First-principles data

| formula | space group | functional | result |
|---|---|---|---|
| Y7NBr12 | R-3 | r²SCAN+rVV10 | mean net atomic charge of Y from Bader analysis 1.68 e; mean net atomic charge of N from Bader analysis -2.39 e; mean net atomic charge of Br from Bader analysis -0.78 e |
| CaCu3Ga2Ru2O12 | C2/m | r²SCAN+U | mean net atomic charge of Ca from Bader analysis 1.62 e; mean net atomic charge of Cu from Bader analysis 1.22 e; mean net atomic charge of Ga from Bader analysis 2.03 e; mean net atomic charge of Ru from Bader analysis 2.09 e; mean net atomic charge of O from Bader analysis -1.13 e |
| Sr5CaZn4 | P4/mmm | r²SCAN | mean net atomic charge of Sr from Bader analysis 1.17 e; mean net atomic charge of Ca from Bader analysis -0.39 e; mean net atomic charge of Zn from Bader analysis -1.37 e |
| Sc6CP2 | P21/c | r²SCAN | mean net atomic charge of Sc from Bader analysis 1.17 e; mean net atomic charge of C from Bader analysis -2.38 e; mean net atomic charge of P from Bader analysis -2.32 e |